Calculated properties

## amorphous SiO2 with 4.1×10¹⁴ OH/cm², reaction OH* + MeSO3H → O3SMe* + H2O (MeSO3H = methanesulfonic acid), 1.45 nm² cell
HSE06-D3(BJ)//r2SCAN+rVV10 results
remark: not checked against measurements; one patch of a glass that a learned potential made; the slab has a lower form
ΔE_r for forming the adsorbed products from the non-interacting reactants: -0.83 eV
net reaction energy with reactants and products at infinite separation: -0.45 eV
by-product desorption energy: 0.37 eV

## zinc-blende GaP (No. 216), H_P, charge +2, H relaxed off the site, no free-carrier scattering, 1e20 defects/cm³
r2SCAN + T-matrix and Boltzmann transport results
remark: this method missed its lab check on dopants that give free carriers; the defect's scattering is probably a little low; rough, as an atom is too loosely held to be harmonic
κ_L (300 K, defect IFC perturbation only): 23.8 W/m·K

## Mo(110)–amorphous Al2O3–Mo(110) junction with O added at an areal density of 6.2 nm⁻², O atom (bonded to 3 Al at 1.76 to 1.87 Å; 2.7 Å from the defect's centre; 3.7 Å into the amorphous Al2O3 from the electrode's outer plane) at an O vacancy (1.2 Å outside the electrode's outer plane) in a stack
LAK ΔSCF on r2SCAN geometries results
remark: atoms' shifts narrowly missed their lab check; one small model of the interface; the stack has a lower, rebuilt form
ΔE_B(O 1s) relative to the same atom in the defect-free system: 0.01 eV

## aqueous [Ni(C2H3O2)(OH)(H2O)4] complex, octahedral, triplet, ligand bound by 1 carboxyl O; ligand, in any protonation state: acetate
B3LYP-D4/C-PCM with no outer waters results
highest harmonic frequency: 3832 1/cm

## wurtzite CdS, Cu_i
HSE06 hybrid DFT results
nearest-neighbour Cu–S distance, charge state +1: 2.31 Å

## otherwise clean Si(001)-2×1 with an in-plane strain of +3.0%, reaction Cl* + H* → HCl(g) (recombinative desorption) at the two atoms of one dimer (Si-Cl and Si-H), 2.51 nm² cell
rev-vdW-DF2//r2SCAN+rVV10 results
remark: not checked against measurements; a bare dimer is flat rather than buckled in some state; on this stretched face a flat dimer may be lower
ΔE_rxn (separated products): 2.79 eV

## Rh3LuB2 (No. 191), r2SCAN structure
PBEsol + Boltzmann transport with a constant mean free path results
remark: the same calculation in r2SCAN missed its lab check; may not be converged; so anisotropic that a polycrystal's value can lie far from the mean
ordinary low-field Hall coefficient R_H for B ∥ a at 295 K (negative for electrons): 1.73 ×10⁻¹⁰ m³/C
ordinary part of the weak-field Hall coefficient at 295 K for H//c (R_H < 0 if electron-like): 0.510 ×10⁻¹⁰ m³/C
direction-averaged initial slope dρ_H/dB of the ordinary Hall resistivity at 295 K (negative if electron-like): 1.32 ×10⁻¹⁰ m³/C

## MoP (No. 187)
RPBE results
remark: not checked against measurements
electron-phonon mass enhancement parameter λ: 0.273
electron–phonon transport coupling parameter λ_tr for current along a: 0.313
transport electron-phonon coupling constant λ_tr along c: 0.340
logarithmic average phonon frequency ω_log: 27.5 meV

## HNMe2 adsorbed on bare β-Mo2N(001), coverage 0.69 per nm², intact
r2SCAN+rVV10 results
remark: the surface is metastable, as it has a lower form
deformation energy of the surface: 0.12 eV
adsorbate strain energy (distortion/interaction analysis): 0.03 eV
interaction energy of the deformed adsorbate and surface: -1.71 eV
nonlocal dispersion component of E_ads: -0.36 eV

## gas-phase dissociation FeCpH(CO) → FeCp(CO) + H
PBE0-D3(BJ)//ωB97X-D3(BJ) results
remark: not checked against measurements
bond dissociation energy at 0 K: 2.09 eV

## PtLa (No. 63), (001) top surface, current in that plane and perpendicular to [100], single crystal with fully diffuse surfaces
r2SCAN + a Boltzmann size-effect model results
remark: not checked against measurements; its bulk resistivity comes from a calculation that missed its lab check
electrical resistivity at T = 295 K for a square cross-section interconnect line with 5 nm width: 59.7 μΩ-cm
electrical resistivity at T = 295 K for a square cross-section interconnect line with 10 nm width: 41.5 μΩ-cm
electrical resistivity at T = 295 K for a square cross-section interconnect line with 20 nm width: 32.7 μΩ-cm

## Mo (110), bare, reaction [C4H9O3P]H* + Mo(NtBu)2(NMe2)2 → [C4H9O3P]Mo(NtBu)2(NMe2)* + HNMe2 (Mo(NtBu)2(NMe2)2 = bis(tert-butylimido)bis(dimethylamido)molybdenum) at a full inhibitor layer of butylphosphonic acid (bound by BuPO3H2 → PC4H10O3* + ½ H2; 5.9 per nm²), 1.54 nm² cell, gas at 10 Pa
transition-state theory on optB88-vdW//r2SCAN+rVV10 results
remark: not checked against measurements; from a constrained structure, not a true saddle; with estimated vibrations
log10(k/s⁻¹) from the adsorbed state at 250 °C: -49.4

## periclase (MgO), Co_Mg, in its lowest form at each charge
HSE06 hybrid DFT results
remark: the supercell may bias an open shell's anisotropy; not checked against measurements
rate of change of formation energy with (001) in-plane biaxial tensile strain at charge 0: -9 meV/%
strain derivative of the defect formation energy under uniaxial tension along [110], charge state 0: -5 meV/%

## free-standing (011) slab of nonpolar orthorhombic (Pbcn) HfO2 with 12 cation layers, indexed on a 4.9 × 5.7 × 5.2 Å cell, bare
r2SCAN+rVV10 results
remark: this method missed its lab check
interlayer relaxation between cation layers 1 and 2 relative to the bulk (numbered from the surface, averaged over both faces): -19.3 %
interlayer relaxation between cation layers 2 and 3 relative to the bulk (numbered from the surface, averaged over both faces): 1.4 %
interlayer relaxation between cation layers 3 and 4 relative to the bulk (numbered from the surface, averaged over both faces): 3.9 %
interlayer relaxation between cation layers 4 and 5 relative to the bulk (numbered from the surface, averaged over both faces): -2.1 %
interlayer relaxation between cation layers 5 and 6 relative to the bulk (numbered from the surface, averaged over both faces): -0.8 %
interlayer relaxation between cation layers 6 and 7 relative to the bulk (numbered from the surface, averaged over both faces): 1.3 %

## gas-phase dissociative ionization e⁻ + Ti(OMe)4(OH2) → Ti(OMe)4⁺ + H2O + 2 e⁻
PBE0-D3(BJ)//ωB97X-D3(BJ) results
remark: not checked against measurements
thermochemical onset at 0 K: 8.97 eV

## Pca2₁ Hf0.5Zr0.5O2 with 6.25% Gd on cation sites and 3.12% F on anion sites, stress-free, one quasi-random Hf15Zr15Gd2O62F2 cell, single domain, axis 1 the long one and 3 along the polarization as counted from fluorite
HSE06 hybrid DFT results
remark: not checked against measurements
elastic stiffness coefficient c44 (Voigt notation): 90 GPa
elastic stiffness coefficient c55 (Voigt notation): 80 GPa
elastic stiffness coefficient c66 (Voigt notation): 119 GPa